DFT-PBEsol gives CsCl-type RbCl a m_h* (harmonic average over directions) of 1.380 m0. PET-OMAD-S (machine-learned potential) predicts that TaNbW2 (#216) (at a pressure of 12 GPa) has a volume per atom of 15.7 A^3/atom. DFT-PBEsol predicts that LaYSc2O6 (P4/mmm) has a m_h* (harmonic average over directions) of 0.692 m0. PET-OMat-S (machine-learned potential) predicts that TiWMoC2 (R3m) (remark: without LO-TO splitting) has a highest phonon wavenumber at q = 0 (without LO–TO splitting) of 635 cm-1.